According to binary-encounter-Bethe (BEB) theory on Hartree-Fock orbitals with an ωB97M-V threshold, gaseous NiH (name: nickel monohydride) (remark: not checked against measurements; Hartree-Fock's electronic state may differ from DFT's) has a total electron impact ionisation cross-section at 70 eV of 3.79 Å², a total electron impact ionisation cross-section at 100 eV of 3.65 Å², a total electron impact ionisation cross-section at 200 eV of 3.04 Å², a total electron impact ionisation cross-section at 500 eV of 1.99 Å² and a total electron impact ionisation cross-section at 1000 eV of 1.30 Å².
At the binary-encounter-Bethe (BEB) theory on Hartree-Fock orbitals with an ωB97M-V threshold level, gaseous THF (name: tetrahydrofuran) (remark: not checked against measurements) shows a total electron impact ionisation cross-section at 70 eV of 11.3 Å², a total electron impact ionisation cross-section at 100 eV of 11.2 Å², a total electron impact ionisation cross-section at 200 eV of 9.14 Å², a total electron impact ionisation cross-section at 500 eV of 5.46 Å² and a total electron impact ionisation cross-section at 1000 eV of 3.33 Å².
According to binary-encounter-Bethe (BEB) theory on Hartree-Fock orbitals with an ωB97M-V threshold, gaseous Ph (name: phenyl radical) (remark: not checked against measurements) has a total electron impact ionisation cross-section at 70 eV of 12.2 Å², a total electron impact ionisation cross-section at 100 eV of 11.9 Å², a total electron impact ionisation cross-section at 200 eV of 9.44 Å², a total electron impact ionisation cross-section at 500 eV of 5.54 Å² and a total electron impact ionisation cross-section at 1000 eV of 3.36 Å².
According to binary-encounter-Bethe (BEB) theory on Hartree-Fock orbitals with an ωB97M-V threshold, gaseous AlMe2(O2CH) (name: (formato)dimethylaluminium) (remark: not checked against measurements) has a total electron impact ionisation cross-section at 70 eV of 12.6 Å², a total electron impact ionisation cross-section at 100 eV of 12.5 Å², a total electron impact ionisation cross-section at 200 eV of 10.1 Å², a total electron impact ionisation cross-section at 500 eV of 6.04 Å² and a total electron impact ionisation cross-section at 1000 eV of 3.69 Å².